Calculated properties

[ωB97M-V//ωB97X-D3(BJ)] gas-phase ion-pair formation e⁻ + ZnCl(dmae) → Zn(dmae)⁺ + Cl⁻ + e⁻, dmae: 2-dimethylaminoethoxo (remark: not checked against measurements): thermodynamic threshold energy at 0 K = 7.71 eV
[r2SCAN-D4//ωB97X-D3(BJ)] EI fragmentation of gaseous Hf(SH) to Hf⁺ (Hf(SH) + e⁻ → Hf⁺ + SH + 2e⁻) (remark: not checked against measurements; an atom's spin-orbit lowering may be too small; the neutral has a lower form): thermodynamic threshold energy at 0 K = 10.37 eV
[r2SCAN-D4//ωB97X-D3(BJ)] gas-phase reaction e + RuOBr4 → RuOBr3 + Br⁺ + 2e (remark: not checked against measurements): thermodynamic threshold energy at 0 K = 13.11 eV
[B2GP-PLYP-D3(BJ)//ωB97X-D3(BJ)] the gas-phase dissociative ionization e⁻ + AsO → As + O⁺ + 2 e⁻ (remark: not checked against measurements): thermodynamic threshold energy at 0 K = 18.56 eV
[CCSD(T)//ωB97X-D3(BJ)] Ir⁻ formation from gaseous Ir(PF3) by electron attachment with loss of neutral PF3 (remark: not checked against measurements): thermodynamic threshold energy at 0 K = 1.01 eV
[r2SCAN-D4//ωB97X-D3(BJ)] gas-phase reaction e + RhCl(CO)3 → Rh(CO)3 + Cl⁺ + 2e (remark: not checked against measurements): thermodynamic threshold energy at 0 K = 16.67 eV
[CCSD(T)//ωB97X-D3(BJ)] dissociative attachment of a free electron to an isolated CBr molecule producing C and Br⁻ (remark: not checked against measurements): thermodynamic threshold energy at 0 K = 0.06 eV
[B2GP-PLYP-D3(BJ)//ωB97X-D3(BJ)] gas-phase ion-pair formation e⁻ + tBuCOOH → (CH3)3CCO2⁺ (as loosely held pieces) + H⁻ + e⁻, parent molecule: pivalic acid (remark: not checked against measurements): thermodynamic threshold energy at 0 K = 9.58 eV
[PBE0-D3(BJ)//ωB97X-D3(BJ)] dissociative electron attachment to gas-phase Si(SiH3)2 forming SiH3⁻ and Si(SiH3) (remark: not checked against measurements): thermodynamic threshold energy at 0 K = 1.34 eV
[r2SCAN-D4//ωB97X-D3(BJ)] the gas-phase dissociative electron attachment e⁻ + SnF3Br → SnF3 + Br⁻ (remark: not checked against measurements): thermodynamic threshold energy at 0 K = -0.31 eV
[PBE0-D3(BJ)//ωB97X-D3(BJ)] reaction MnI(CO)4(g) + e⁻ → MnI(CO)3(g) + CO⁺(g) + 2e⁻ (remark: not checked against measurements; a ground state's spin is unsure): thermodynamic threshold energy at 0 K = 15.27 eV
[B2GP-PLYP-D3(BJ)//ωB97X-D3(BJ)] reaction ZrH3(g) + e⁻ → ZrH2(g) + H⁻(g) (remark: not checked against measurements): thermodynamic threshold energy at 0 K = 2.54 eV